Computed values

| Crystal | Symmetry | System | Theory | Remark | Bulk resistivity at room temperature [μΩ·cm] |
|---|---|---|---|---|---|
| Ag2AuIn | P4/mmm | - | DFT (PBEsol) | - | 5.9 |
| Ga2AlN2P | P3m1 | +2% biaxial strain in the (11-20) plane | DFT (PBEsol) | - | 40.3 |
| Nb5V2 | R-3m, rhombohedral | - | DFT (r2SCAN) | - | 40.6 |
| VNb3C2N2 | P3m1, trigonal | - | DFT (PBEsol) | - | 27.0 |
| Mg6LaSc | P4/mmm, tetragonal | - | DFT (r2SCAN) | - | 20.9 |
| TaTi2W3C3 | P3m1, trigonal | - | DFT (PBEsol) | - | 34.2 |
| PtAs | P-3m1, trigonal | - | DFT (PBEsol) | - | 9.6 |
| Y3Si2 | P4/mbm, tetragonal | same cell size and shape as Sc3Si2 | DFT (r2SCAN) | - | 87.9 |
| HfMgAl2 | P4/mmm, tetragonal | same cell size and shape as HfZnAl2 | DFT (r2SCAN) | - | 5.5 |
| CaPdTe | P-6m2, hexagonal | - | DFT (r2SCAN) | doubtful | 121.4 |
| Ti3BC3 | P4/mmm, tetragonal | same cell size and shape as Sc3BC3 | DFT (r2SCAN) | - | 63.3 |
| Ti3IrPdIn3 | P-6, hexagonal | - | DFT (PBEsol) | - | 126.1 |
| Heusler YAu2In | - | - | DFT (r2SCAN) | - | 22.3 |
| Ti2ZrC3 | Immm, orthorhombic | same cell size and shape as Ti2VC3 | DFT (PBEsol) | - | 8.6 |
| InY4Ga3 | P4/mmm | - | DFT (r2SCAN) | - | 27.7 |
| NbRuN2 | Pmc21, orthorhombic | - | DFT (PBEsol) | - | 75.7 |
| Ag3Zn5 | Cmmm | - | DFT (PBEsol) | - | 5.7 |
| Ca3ZnAl3In2 | P-62m | - | DFT (PBEsol) | - | 28.0 |
| SrCa2LiN | P4/mmm, tetragonal | - | DFT (PBEsol) | - | 24.4 |
| Ti3V3C4Si2 | P3m1 | - | DFT (r2SCAN) | - | 20.2 |
| ZnCo3Al2 | P4/mmm, tetragonal | same cell size and shape as MgCo3Al2 | DFT (r2SCAN) | - | 5.1 |
| TiNi2Al3 | P4/mmm, tetragonal | - | DFT (r2SCAN) | - | 14.7 |
| Pt2AuCu | P4mm, tetragonal | - | DFT (r2SCAN) | - | 7.4 |
| IrAu3 | Pm-3m | on the lattice of IrPd3 | DFT (PBEsol) | doubtful | 7.3 |
| Ti4AgInN2 | P-6m2, hexagonal | - | DFT (r2SCAN) | - | 49.7 |
| Ba2SrIn | P4/mmm, tetragonal | - | DFT (PBEsol) | - | 66.4 |
| Sr2YS3 | P-3m1, trigonal | same cell size and shape as Ca2YS3 | DFT (r2SCAN) | - | 25.2 |
| ZnZr3 | Pmmn | on the lattice of MgZr3 | DFT (r2SCAN) | - | 166.3 |
| Sc3CuRh2Ga3 | P-62m, hexagonal | - | DFT (r2SCAN) | - | 34.8 |
| BaAuZnGe2 | I4mm, tetragonal | - | DFT (PBEsol) | - | 23.6 |
| AuPd2In3 | P4/mmm, tetragonal | - | DFT (PBEsol) | - | 15.0 |
| AgLaRu2Ge2 | P4mm, tetragonal | - | DFT (PBEsol) | doubtful | 67.9 |